DFT results

Calculations on the reaction O-H* + HfCp2Me2 → O-Hf(C5H5)2Me* + CH4 (HfCp2Me2 = bis(cyclopentadienyl)dimethylhafnium) at a full inhibitor layer of butanethiol (bound by BuSH + OH* → C4H9S* + H2O; 3.3 per nm²) on amorphous HfO₂ with 6.7 OH/nm² (surface cell area 1.19 nm²) with ωB97M-V//r2SCAN+rVV10 (remark: not checked against measurements; a surface atom is drawn up, over an unknown barrier; one patch of a glass that a learned potential made) yield a ΔE_rxn (separated reactants → adsorbed products) of -0.49 eV.

Calculations on the breaking of the Si-N bond by F⁻(aq) in silicon nitride modeled as the cluster SiF₃-NHSiH₃ (1 further explicit water, etchant at 1 mol/L, associative path) with PBE0-D3(BJ)/SMD//B3LYP-D4 (remark: this method missed its lab check; with so few waters the separated reactants lie too high, so the etchant seems too reactive) yield a Gibbs free energy of the product complex relative to the separated reactants at 25 °C of -84.6 kJ/mol.

Calculations on an O atom (bonded to 3 In; 3.75 Å from the defect) at an O vacancy (charge +2; the missing O was bonded to 4 In; nearest metals In at 2.2 Å, In at 2.5 Å, In at 2.9 Å, In at 3.0 Å and In at 3.6 Å) in amorphous form of In₂O₃ with HSE06 on r2SCAN geometries (remark: such values missed their lab check; a learned potential made the glass) yield a NQCC C_Q for ¹⁷O of 5.78 MHz.

With ωB97M-V//ωB97X-D3(BJ), we obtain for gaseous GeMe3F (name: fluorotrimethylgermane) an energy change of the cation on relaxation from the neutral geometry of -0.95 eV.

Calculations on a surface W atom (bonded to 10 W, and to 2 C of the adsorbate; 0.1 Å above the adsorbate-free surface's top heavy atom) beside intact adsorbed Ru(EtCp)2 on pristine W(110) (adsorbed at a surface density of 0.88 × 10¹⁴ per cm²) with r2SCAN ΔSCF on r2SCAN+rVV10 geometries (remark: its lab check passed, but had no case like this; partly dissociated, with a bond stretched by over 18%) yield a W 4f7/2 binding energy (referenced to the Fermi level, calibrated to one measured line) of 31.28 eV, a ΔEB(W 4f7/2) relative to the substrate line of -0.11 eV, a W 4f7/2 XPS shift due to initial-state effects, measured from the substrate's own peak of 0.03 eV and a W 4f7/2 core-level shift from the substrate line (final-state part only) of -0.14 eV.

With HSE06 (partly with r2SCAN force constants) + T-matrix and Boltzmann transport, we obtain for interstitial B in zinc-blende InP (space group F-43m) (charge +1, no free-carrier scattering, 1e20 defects/cm³, 300 K, relaxation-time approximation) (remark: the same calculation in r2SCAN missed its lab check on dopants that give free carriers; the defect's scattering is probably a little low) a ν at 50% cumulative κL of 0.90 THz and a Λph at 50% cumulative κph of 590 nm.

Calculations on Hf2Ni (space group I4/mcm) (r2SCAN structure) with DFT-HSE06 yield a ballistic conductance per unit area across the (001) plane of 0.274 ×10¹⁵ S/m², a ballistic conductance per unit area across the (100) plane of 0.206 ×10¹⁵ S/m², a ballistic conductance per unit area across the (110) plane of 0.193 ×10¹⁵ S/m², a ballistic conductance per unit area across the (101) plane of 0.250 ×10¹⁵ S/m² and a ballistic conductance per unit area across the (111) plane of 0.238 ×10¹⁵ S/m².

With transition-state theory on r2SCAN+rVV10, we obtain for the reaction SiH3Cl(g) → SiH3* + Cl* (dissociative adsorption) at two neighbouring rebonded atoms at a step's foot (bare Si and bare Si) on otherwise hydrogen-covered silicon (001)-(2×1) surface with SB steps in the rebonded configuration (4.73 nm² supercell) (remark: this method missed its lab check on barriers) a common logarithm of the rate constant in s⁻¹ for the adsorbed reactant to cross the barrier at 800 °C of 10.5.